Computed values

r2SCAN+rVV10 run on ScF3(100) at its fivefold site, top Sc atom (originally bonded to 5 F) carrying 3 dmae (the surface has 3 F fewer; dmae = 2-dimethylaminoethoxide), 1.62 nm² cell (remark: crowded by its periodic images; includes a rearrangement of the surface) finished: Bader atomic charge of Sc = 2.21 e, summed ligand Bader charge = -1.78 e, outward movement of the Sc atom = 0.11 Å, shortest bond distance from the Sc atom to the surface = 2.02 Å, CN of Sc to the surface (remaining bonds, excluding ligands) = 3
r2SCAN+rVV10 run on hexagonal CdSe, Sc_Cd defect finished: Bader charge on Sc for defect charge state q = +1 = 1.80 e